First-principles data

amorphous ternary oxide containing indium and zinc in a mole ratio of 2 to 1, 24 Zn atoms, melt-quench model no. 4, without defects by r²SCAN (remark: not checked against measurements; a learned potential made the glass) => standard deviation over atoms of the initial-state Zn 1s shift 0.23 eV, lowest initial-state Zn 1s binding-energy shift (relative to their mean) -0.50 eV, highest initial-state Zn 1s binding-energy shift (relative to their mean) 0.34 eV